First-principles data

- 3-atom Co cluster on chlorinated monoclinic HfO2(-111), with 2.3 terminal Cl and 6.9 bridging Cl per nm², minimum-energy geometry found, adsorbate–surface reaction allowed: r2SCAN+rVV10 (remark: this method missed its lab check; it reacts with the surface, and a lower structure may well be missing) energy per atom to break the cluster up completely into isolated adatoms on the surface 0.64 eV, E<sub>bind</sub> per atom, free-atom reference (positive = stable) 3.11 eV
- a-In–Ga–Zn–O with cation ratio In:Ga:Zn = 1:1:2, O atom (bonded to 2 Ga and 1 Zn; 2.93 Å from the defect) at an O vacancy (charge 0; the missing O was bonded to 2 Ga and 1 Zn; nearest metals Ga at 1.5 Å, Ga at 1.8 Å, Ga at 3.2 Å, Zn at 3.3 Å and Zn at 3.4 Å): LAK on r2SCAN geometries (remark: such values missed their lab check; a learned potential made the glass; includes a lasting rearrangement of the glass) C_Q(¹⁷O) -5.45 MHz
- electron-impact ion-pair formation from gas-phase GaClI giving GaI⁺ and Cl⁻: B2GP-PLYP-D3(BJ)//ωB97X-D3(BJ) (remark: not checked against measurements) thermochemical threshold E<sub>th</sub>(0 K) 7.69 eV
- lithium metaniobate in R3c, rhombohedral, LiNbO<sub>3</sub>-type crystal, 1D strain normal to (10-10), transverse cell dimensions held constant: RPBE true stress at 1.2% tensile strain 1.67 GPa, true stress at 3% tensile strain 3.55 GPa, true stress at 3.8% tensile strain 4.06 GPa, true stress at 4.5% tensile strain 4.28 GPa, true stress at 5.2% tensile strain 4.17 GPa, true stress at 6% tensile strain 4.01 GPa
- amorphous oxide of In and Zn in the atomic ratio 2:1, 12 O atoms (those within 4 Å of the defect) at interstitial H (charge -1; as H on metal; nearest metals Zn at 1.6 Å, Zn at 1.7 Å, In at 3.0 Å, Zn at 3.3 Å and In at 3.4 Å): r²SCAN (remark: not checked against measurements; a learned potential made the glass; usually not the lowest form at this charge; without the cell's charged background, about 0.2 eV higher per unit of positive charge) average O 1s XPS binding-energy shift (initial-state approximation, referenced to the same atoms without the defect) 0.01 eV
- oxygen vacancy in amorphous indium–gallium–zinc oxide (In:Ga:Zn atomic ratio 5:1:6): r²SCAN (remark: a learned potential made the glass; not checked against measurements; the RPA puts such levels lower in energy; leaves out sites that trap nothing; some of its traps are shallow in r2SCAN, and may ionise in a larger cell) site-to-site standard deviation of the +2/0 thermodynamic transition level 0.32 eV, σ of ε(+2/0) over sites, after any downhill hop at each charge 0.31 eV, std. dev. over sites of the (+2/0) charge-state transition level, both charges at a fixed site 0.28 eV
- metal-ferroelectric-metal stack of (001)-oriented P4mm PbTiO<sub>3</sub> and Ag(001) electrodes at zero bias, 17 cation planes thick, ending in TiO2, fcc Ag strained to fit the film, abrupt single-domain model: spin-polarized r2SCAN+rVV10 on geometries relaxed without spin (remark: the same calculation in HSE06 missed its lab check; the electrode is strained by up to 5.0%; carriers spilled into the film in r2SCAN+rVV10, so barriers and fields reflect a pinned band edge, not the interface) electron Schottky barrier height with polarization pointing away from the interface 0.68 eV, electron injection barrier at the electrode to which the polarization points -0.48 eV, hole barrier Φ<sub>h</sub> at the interface with negative bound polarization charge 1.26 eV, φ<sub>Bp</sub> at the interface where P points from the film into the electrode 2.42 eV
- Ge-doped t-ZrO<sub>2</sub> (P42/nmc) at 12.5% of cation sites, with dopants filling successive neighbouring cation planes perpendicular to the polar-phase b axis, unstrained Zr<sub>28</sub>Ge<sub>4</sub>O<sub>64</sub> supercell: r2SCAN+rVV10 V per cation 32.96 Å^3
- a-In–Ga–Zn–O with cation ratio In:Ga:Zn = 3:1:1, In atom (bonded to 5 O at 2.09 to 2.30 Å), pristine, quenched model 4: r²SCAN (remark: such values missed their lab check, which had only other elements; a learned potential made the glass) ¹¹⁵In quadrupolar coupling constant C_Q -163 MHz, EFG tensor asymmetry 0.85
- 4H-carborundum in P6<sub>3</sub>mc, hexagonal, complex of a carbon-site vacancy and a germanium atom occupying a silicon lattice site, 4H polytype, charge +1, spin 1/2, on the hexagonal site of Si and the quasi-cubic site of C, about Cs symmetry, nucleus: Si with 3 C at 1.85 to 1.90 Å, with the most spin, mean of 2 alike: DD-PBE0 on HSE06 geometries spin density integrated over the atom's Voronoi cell 0.158 electrons
- clean RuAl(110), surface Al atom (bonded to 6 Ru and 3 Al, and to S of the adsorbate; level with the adsorbate-free surface's top heavy atom) beside reacted H2S (split into S (on Al and Ru) and 2 × H (on Ru)), at a coverage of 1.00/nm²: r2SCAN+rVV10 (remark: other products may be lower) shortest Al–Ru bond length 2.53 angstrom, longest Al-Ru bond distance 2.69 angstrom, d<sub>min</sub>(Al–Al) 2.89 angstrom, maximum Al–Al bond length 3.00 angstrom, r(Al_surf–S_ads) 2.37 angstrom
- reaction SiC* → C* + Si* on Si-terminated TaSi2(10-12): harmonic transition-state theory on optB88-vdW//rev-vdW-DF2 (remark: the same calculation in rev-vdW-DF2 missed its lab check on barriers; the surface itself rearranges; the saddle has no imaginary mode on a rigid slab) lg(k<sub>rev</sub>/s⁻¹) at 300 °C, site-normalised, unit coverages 10.3
- amorphous oxide of In and Zn in the atomic ratio 1:2, Zn atom (bonded to 4 O at 1.96 to 2.00 Å) (the 2nd highest in coupling of 3 such), pristine, quenched model 1: LAK on r2SCAN geometries (remark: such values missed their lab check; a learned potential made the glass) C_Q(⁶⁷Zn) 16.5 MHz
- aqueous Ge(OH)<sub>2</sub>F-OSiH<sub>3</sub> + H<sub>3</sub>PO<sub>4</sub> reaction (Ge–O cleavage, SiGe oxide cluster model), 1 M etchant, 3 more waters treated explicitly, associative channel: ωB97M-V/C-PCM//B3LYP-D4 (remark: this method missed its lab check; the change with temperature is unreliable) log10 of the Eyring rate constant per bond (s⁻¹) at 80 °C and 1 M etchant 3.4, log10 of the Eyring rate constant per bond (s⁻¹) at 160 °C and 1 M etchant 3.0
- amorphous SiO<sub>2</sub> surface bearing 4.1 OH groups per nm², reaction Ru(acac)2(CO)2 → Ru(acac)2(CO)* + CO (Ru(acac)2(CO)2 = bis(acetylacetonato)dicarbonylruthenium) at a full inhibitor layer of acetic acid (bound by AcOH + OH* → C2H3O2* + H2O; 3.4 per nm²), lateral cell area: 1.45 nm²: r2SCAN+rVV10 (remark: not checked against measurements; one patch of a glass that a learned potential made; the separated products may be too high; the slab has a lower form) ΔE<sub>r</sub> for non-interacting reactants going to non-interacting products 1.42 eV
- amorphous oxide of In and Ga in the atomic ratio 3:1, O atom (of a hydroxyl; neighbours In at 2.12 Å (which has 5 O), In at 2.28 Å (6 O), In at 2.30 Å (6 O); H at 0.987 Å; 0.99 Å from the defect) at interstitial H (charge +1; as a hydroxyl; nearest metals In at 2.4 Å, Ga at 2.7 Å, In at 2.7 Å, In at 2.8 Å and In at 2.9 Å): LAK ΔSCF on r2SCAN geometries (remark: a learned potential made the glass; without the cell's charged background, about 0.2 eV higher per unit of positive charge) core-electron binding energy shift ΔCEBE of O 1s from the O mean in the defect-free film 1.75 eV
- a-InGaZnO<sub>4</sub> at a low density of 5.53 g/cm³, Ga atom (bonded to 4 O at 1.81 to 1.90 Å), pristine, quenched model 4: LAK on r2SCAN geometries (remark: such values missed their lab check; a learned potential made the glass) ⁷¹Ga C_Q 15.1 MHz
- Si on the Al site at the coincidence interface between NiAl(110) and Ta-terminated TaN(0001) in the WC structure, 1 solute per 1.51 nm², 13:20 surface unit cell match, twist angle 16.1°, TaN strain 1.5% and -0.6%: GGA-PBEsol (remark: the same calculation in r2SCAN missed its lab check; an idealized interface, with no sites tried inside the TaN; the conductor would break within itself first) effect of solute on work of separation, per solute atom, Rice-Wang (positive = cohesion-enhancing, negative = embrittling), NiAl-side fracture surface carrying the solute 0.48 eV
- elemental silicon, arsenic interstitial, total spin moment of 1 μB in the 0 charge state and 0 μB in the -1 charge state: HISS (remark: one vibration describes it poorly; such values missed their lab check) electron–phonon coupling strength (Huang–Rhys factor) in charge state 0, from the geometry of charge state -1 15, effective mode energy in charge state 0, one-dimensional 0/-1 configuration coordinate 11 meV, electron–phonon coupling strength (Huang–Rhys factor) in charge state -1, from the geometry of charge state 0 12, effective mode energy in charge state -1, one-dimensional 0/-1 configuration coordinate 10 meV, emission bandwidth at 0 K for hole capture by a center of charge -1 0.02 eV
- In-substituted Al(111) (one host atom replaced in the top layer): BEEF-vdW on rescaled rev-vdW-DF2 geometries (remark: the same calculation in rev-vdW-DF2 missed its lab check on pure metals) substitutional incorporation energy (In source: gaseous InH<sub>3</sub> minus 3/2 H<sub>2</sub>, Al sink: crystalline Al) -2.04 eV, impurity segregation energy, E(this site) − E(same site type 4.7 Å deep) -0.93 eV
- dizinc stannate in P4<sub>1</sub>22, tetragonal, phosphorus atom occupying a zinc lattice site, 4c Wyckoff site, 4 O neighbors, mean distance 1.99 Å: DD-RSH-CAM (remark: this charge state isn't settled) d<sub>NN</sub>(P–O) at q = +3 1.54 angstrom, P dopant offset from the lattice site at q = +3 0.03 angstrom
- bare (0001) face of ruthenium, reaction Hf(NMe2)4 → C8H23HfN4* + H* (by C-H scission; Hf(NMe2)4 = tetrakis(dimethylamido)hafnium) at a full inhibitor layer of butylphosphonic acid (bound by BuPO3H2 → PC4H10O3* + ½ H2; 5.7 per nm²), 1.57 nm² slab cell, gas phase at 10 Pa: transition-state theory on r2SCAN+rVV10 (remark: not checked against measurements; a surface atom is drawn up, over an unknown barrier; from a constrained structure, not a true saddle; its electronic state is in doubt; the final products' energy is unknown; the reference layer relaxed to a lower form; with estimated vibrations) log10 of the net rate per site in s⁻¹ at 150 °C, ignoring competing reactions -102.3, log10 of the net rate per site in s⁻¹ at 250 °C, ignoring competing reactions -84.0, log10 of the net rate per site in s⁻¹ at 350 °C, ignoring competing reactions -71.6
- bare (0001) face of cobalt, MoCl5 adsorbed, lateral cell area: 0.84 nm²: r2SCAN+rVV10 (remark: the adsorbed molecule has a nearly broken bond) molecular adsorption energy, E(surface + molecule) − E(surface) − E(molecule) -4.72 eV
- AlN (wurtzite), Sr content 4.17% and Hf content 4.17% of cation sites, unstressed, disorder represented by a single Al<sub>44</sub>Sr<sub>2</sub>Hf<sub>2</sub>N<sub>48</sub> quasirandom cell: HSE (remark: this method missed its lab check) theoretical band gap E<sub>g</sub> (counting any defect levels) 4.52 eV
- gas-phase dissociative ionization e⁻ + TaF5(thf) → TaF5 + THF⁺ + 2 e⁻, thf: tetrahydrofuran: B2GP-PLYP-D3(BJ)//ωB97X-D3(BJ) (remark: not checked against measurements) thermochemical threshold E<sub>th</sub>(0 K) 10.72 eV
- aqueous conversion of [Mo(OH)5(H2O)]⁻ (distorted octahedral, triplet) to [MoO(OH)3(H2O)]⁻ (trigonal bipyramidal, singlet), mass-balanced with liquid-phase water: ωB97M-V/SMD//B3LYP-D4 with no outer waters (remark: not checked against measurements) standard ΔG at 25 °C 4.9 kJ/mol
- gas-phase reaction NiCl2(OMe2) → NiCl2 + Me2O: ωB97M-V//PBE0-D3(BJ) (remark: this method missed its lab check) BDE at 298 K 87.4 kJ/mol, Gibbs free energy of reaction at 298 K and 1 bar 50 kJ/mol, Gibbs free energy of reaction at 500 K and 1 bar 24 kJ/mol, Gibbs free energy of reaction at 700 K and 1 bar -3 kJ/mol
- Chevrel-phase AgMo<sub>6</sub>Se<sub>8</sub>, at the r2SCAN equilibrium geometry: PBEsol + Boltzmann transport with a constant mean free path (remark: the same calculation in r2SCAN missed its lab check) apparent carrier concentration from the magnitude of the mean Hall coefficient at 295 K 1.55 ×10²² cm⁻³, Hall mobility μ<sub>H</sub> at 295 K per nanometer of mean free path 1.08 cm2/V·s
- trinickel aluminide in Pm-3m, cubic, interstitial boron diffusion: RPBE + harmonic transition-state theory on rescaled r2SCAN geometries and vibrations (remark: not checked against measurements; run without spin, though r2SCAN would give the crystal moments) log₁₀ D (D in m²/s) at 100 °C -36.4, log₁₀ D (D in m²/s) at 400 °C -22.6, log₁₀ D (D in m²/s) at 800 °C -16.1, apparent activation energy of the diffusion coefficient at 400 °C 2.30 eV, log10 D<sub>0</sub> (D<sub>0</sub> in m²/s, T = 400 °C) -5.3
- gaseous GaMe2(iBu), name: isobutyldimethylgallium: ωB97M-V//ωB97X-D3(BJ) (remark: the ion is at best metastable) gallium 4p content of the orbital containing the added electron in the relaxed negative ion 59 %, gallium 4s content of the orbital containing the added electron in the relaxed negative ion 13 %, hydrogen 1s content of the orbital containing the added electron in the relaxed negative ion 7 %, carbon 2p content of the orbital containing the added electron in the relaxed negative ion 7 %, carbon 2s content of the orbital containing the added electron in the relaxed negative ion 4 %, fraction of the excess-electron orbital not spanned by the occupied free-atom shells at the anion equilibrium geometry 9 %
- β-Si3N4(0001) with 6.0 NH2 and 6.0 NH per nm², band of the symmetric N-H stretch of weakly hydrogen-bonded NH2 bonded to Si (one mode per cell) at the reacting site after the step N-MoCl4* + NH3 → N-MoCl3(NH2)* + HCl (earlier: MoCl5 binds at N-H and loses Cl as HCl; one surface proton had also moved), 1.5 nm² cell: GGA-PBEsol (remark: not checked against measurements; the product may have lower forms) per-cell infrared absorption intensity for light polarized normal to the surface 0.2 km/mol
- CH<sub>3</sub>CCHCH* → CH<sub>2</sub>CCHCH* + H* step on the Si-terminated PtSi(011) slab (axes b < a < c): r2SCAN+rVV10//rev-vdW-DF2 (remark: not checked against measurements) energy of reaction with all species adsorbed separately -0.25 eV